Computed values

- tetragonal La-Fe-Sn compound La6Fe13Sn (I4/mcm): r²SCAN slope of ln(magnetic moment) vs. ln(volume) 0.58, bulk modulus 63.4 GPa